First-principles data

1. Rh5 cluster on Ru(0001), lowest-energy isomer identified, without surface reaction: RPBE (remark: the same calculation in r2SCAN+rVV10 missed its lab check; a larger cell may hold a lower, longer shape) detachment energy of one atom to an isolated adatom 0.59 eV
2. a 5-atom W cluster on hydroxylated α-Al2O3(0001), with 15.3 bridging OH per nm², lowest form found, unreacted with the surface: r2SCAN+rVV10 (remark: this method missed its lab check; may include a change of the surface itself; rests on an intact structure that is metastable against reacting with the surface) detachment energy of one atom to an isolated adatom 5.48 eV
3. a 3-atom Ni cluster on monolayer WSe2, lowest form found, unreacted with the surface: rev-vdW-DF2 (remark: the same calculation in r2SCAN+rVV10 missed its lab check; an atom lies within the surface; rests on an intact structure that is metastable against reacting with the surface; the flat form isn't level) detachment energy of one atom to an isolated adatom 0.35 eV
4. Pd_6 cluster on the clean Ti-terminated TiN(111) surface, lowest-energy isomer identified, without surface reaction: DFT-PBEsol (remark: the same calculation in r2SCAN+rVV10 missed its lab check; includes a change of the slab's own moment; a larger cell may hold a lower, longer shape; the program warned about an electronic state; the slab's magnetism may be an artefact) detachment energy of one atom to an isolated adatom 0.50 eV
5. a 5-atom Ag cluster on Si(111), with one H on each top Si atom, lowest form found, unreacted with the surface: DFT-PBEsol (remark: the same calculation in r2SCAN+rVV10 missed its lab check; rests on an intact structure that is metastable against reacting with the surface; the flat form isn't level) detachment energy of one atom to an isolated adatom 1.18 eV
6. 5-atom Cu cluster on the β-Si$_{3}$N$_{4}$(10-10) surface terminated by 4.5 NH$_{2}$ and 4.5 NH per nm², lowest-energy isomer identified, without surface reaction: DFT-PBEsol (remark: the same calculation in r2SCAN+rVV10 missed its lab check; may include a change of the surface itself; an atom lies within the surface) detachment energy of one atom to an isolated adatom 1.89 eV
7. Mo5 cluster on defective freestanding 1L-MoS$_{2}$, with 1 of every 16 top-face S atoms missing, lowest-energy isomer identified, without surface reaction: DFT-PBEsol (remark: the same calculation in r2SCAN+rVV10 missed its lab check; each separated part has a vacancy of its own; rests on an intact structure that is metastable against reacting with the surface) detachment energy of one atom to an isolated adatom 1.23 eV, splitting energy into 3-atom + 2-atom adsorbed clusters 1.58 eV
8. Ti_3 cluster on low-cristobalite SiO$_{2}$(101) with 4.9 single silanol groups per square nanometre, lowest-energy isomer identified, without surface reaction: r2SCAN+rVV10 (remark: this method missed its lab check; may include a change of the surface itself; an atom lies within the surface; rests on an intact structure that is metastable against reacting with the surface; the flat form isn't level) detachment energy of one atom to an isolated adatom 1.35 eV
9. Pt_5 on clean distorted-cubic TaN(100), lowest-energy isomer identified, without surface reaction: RPBE (remark: the same calculation in r2SCAN+rVV10 missed its lab check; rests on an intact structure that is metastable against reacting with the surface; a soft, vacancy-free slab, unlike the real crystal) detachment energy of one atom to an isolated adatom 0.77 eV, splitting energy into 3-atom + 2-atom adsorbed clusters 1.08 eV
10. a 6-atom Sb cluster on bare β-Mo2N(001), lowest form found, unreacted with the surface: DFT-PBEsol (remark: the same calculation in r2SCAN+rVV10 missed its lab check; a much lower form may have been missed) detachment energy of one atom to an isolated adatom 0.80 eV
11. Co_3 cluster on monolayer MoSe$_{2}$, lowest-energy isomer identified, without surface reaction: rev-vdW-DF2 (remark: the same calculation in r2SCAN+rVV10 missed its lab check; an atom lies within the surface; rests on an intact structure that is metastable against reacting with the surface) detachment energy of one atom to an isolated adatom 0.65 eV
12. Mn_3 cluster on monolayer WS$_{2}$, lowest-energy isomer identified, without surface reaction: DFT-PBEsol (remark: the same calculation in r2SCAN+rVV10 missed its lab check; rests on an intact structure that is metastable against reacting with the surface; its magnetic state differs between methods) detachment energy of one atom to an isolated adatom 1.63 eV